formula; space group; system; functional; remark; vertical distance of hydrogen above the slab's uppermost atom [Å]; closest contact distance from adsorbed hydrogen to any rhodium atom [Å]
Rh (rhodium metal); Fm-3m; freestanding 0.67-nm-thick (110)-oriented thin film, 5 atomic layers, with 9.8 H atoms/nm² adsorbed in an ordered layer on the top face; DFT (r2SCAN); magnetic here, unlike the bulk, perhaps spuriously; 0.47; 1.82